## Mn₂Fe₃Sb(PO₄)₆ in No. 146
HSE06 results
calculated least direct gap: 3.51 eV
calculated band gap with spin-orbit coupling: 3.49 eV

## manganese niobium vanadium oxide Mn₂NbV₃O₁₂ in No. 12
r²SCAN+U results
calculated band gap: 1.23 eV

## RuSe2 in C2/m
r²SCAN+rVV10 results
nearest neighbours (Ru–Se): 2.35 Å

## Ba2SnS4 in Pna21
r²SCAN+rVV10 results
hole mass (along b): 1.2 m_e
hole mass (along c): 4.0 m_e
hole mass (along a): 7.7 m_e

## lanthanum yttrium telluride LaY₃Te₄ in No. 65
r²SCAN+rVV10 results
states at the Fermi level per eV per atom of its element (La 5d): 0.88
states at the Fermi level per eV per atom of its element (La 4f): 0.26
states at the Fermi level per eV per atom of its element (Y 4d): 0.94
states at the Fermi level per eV per atom of its element (Te 5s): 0.008
states at the Fermi level per eV per atom of its element (Te 5p): 0.079

## Rb2BiTe2 in Cmc21
r²SCAN+rVV10 results
band centre from the valence band top (filled shells, Te 5s): -10.01 eV
electrons per atom (filled shells, Te 5p): 4.8
band centre from the valence band top (filled shells, Te 5p): -1.45 eV

## potassium cerium zinc telluride KCeZnTe₃ in No. 63
r²SCAN+rVV10 results
volume: 34.2 Å³/atom

## MnAu₁₂Zn₃ intermetallic in No. 187
r2SCAN results
largest spin moment within a sphere: 4.39 μB

## bismuth scandium niobium oxide BiScNbO₆ in No. 102
r2SCAN results
plasma frequency: 2.00 eV
rms Fermi velocity: 3.34 ×10⁵ m/s
resistivity times mean free path: 41.5 ×10⁻¹⁶ Ω m²
lowest plasma frequency: 1.29 eV
highest plasma frequency: 2.27 eV
resistivity times mean free path along best axis: 32.0 ×10⁻¹⁶ Ω m²

## Ba₃Sr₂In₄ intermetallic in No. 164
r2SCAN results
nearest neighbours (In–In): 3.22 Å
nearest neighbours (Sr–In): 3.44 Å
nearest neighbours (Ba–In): 3.49 Å

## MoPd₂Pt₃ intermetallic in No. 65
r2SCAN results
interband ε2 (0.5 eV): 114
interband ε2 (0.75 eV): 83
interband ε2 (1 eV): 60
interband ε2 (1.25 eV): 51
interband ε2 (1.5 eV): 55
interband ε2 (2 eV): 45

## ordered Ta₀.₅Nb₀.₅Ir₃ in No. 123
r2SCAN results
interband ε2 (0.5 eV): 6.2
interband ε2 (0.75 eV): 20
interband ε2 (1 eV): 31
interband ε2 (1.25 eV): 36
interband ε2 (1.5 eV): 24
interband ε2 (2 eV): 37

## cesium lithium rhodium bromide Cs₂LiRhBr₆ in No. 164
r²SCAN+rVV10 results
field gradient Vzz (Cs): 4.53 ×10²¹ V/m²
field gradient's asymmetry (Cs): 0.00
quadrupole coupling size (Cs): 0.375 MHz
highest NQR line (Cs): 0.080 MHz
field gradient Vzz (Li): 0.022 ×10²¹ V/m²
field gradient's asymmetry (Li): 0.00

## Co(SO₄)₂ in No. 1
r²SCAN+U results
mean electron effective mass: 25.00 m_e

## cesium cerium tin sulfide Cs₂CeSnS₄ in No. 10
r²SCAN+rVV10 shifted to the HSE06 gap results
refractive index at long wavelengths: 2.66
electronic permittivity: 7.09
refractive index at 589 nm: 2.25
birefringence at long wavelengths: 0.632
birefringence at 589 nm: 0.656
onset of direct absorption at 1 per μm: 1.08 eV

## double perovskite Cs₂NaCeCl₆
r²SCAN+U results
shear modulus: 10.9 GPa
Young's modulus: 27.7 GPa
Poisson ratio: 0.27
density: 3.23 g/cm³
hydrostatic bulk modulus: 20.2 GPa
universal anisotropy index: 0.50

## manganese tantalum selenide MnTa₂Se₆ in No. 12
r²SCAN+rVV10 results
states at the Fermi level per eV per atom of its element (Mn 3d): 0.28
states at the Fermi level per eV per atom of its element (Ta 5d): 1.01
states at the Fermi level per eV per atom of its element (Se 4p): 0.18

## rhodium selenide Rh₃Se₈ in No. 148
r2SCAN results
states at the Fermi level: 0.27 per eV per atom

## iron iridium oxide FeIrO₅ in No. 2
r²SCAN+U results
elastic constant (C11): 176 GPa
elastic constant (C12): 54.3 GPa
elastic constant (C13): 49.1 GPa
elastic constant (C22): 168 GPa
elastic constant (C23): 56.3 GPa
elastic constant (C33): 217 GPa

## C₈H₁₁N₄NaO₈ in No. 2
r²SCAN+rVV10 results
energy above hull: 78 meV/atom
cohesive energy: 4.84 eV/atom
density: 1.81 g/cm³

## HgGaCl4 in P-1
r²SCAN+rVV10 results
gap slope with pressure: -42.5 meV/GPa
calculated gap slope with log volume: 0.54 eV
calculated least direct gap slope with log volume: 0.96 eV
hydrostatic bulk modulus: 12.7 GPa

## Rb2CuPu3O12 in P-1
r2SCAN results
effective density of valence states at 300 K: 2.3e+20 per cm³
distance to the next valence band of its spin: 0.56 eV
distance to the valence top of the other spin: 0.54 eV

## bismuth tin fluoride BiSnF₅ in No. 8
r2SCAN results
calculated least direct gap: 3.79 eV
calculated band gap with spin-orbit coupling: 2.82 eV

## SnGe3S4 in Pm
r²SCAN+rVV10 shifted to the HSE06 gap results
refractive index at 589 nm (at 20° from a): 3.95
refractive index at 589 nm (along b): 4.01
refractive index at 589 nm (at 20° from c): 4.18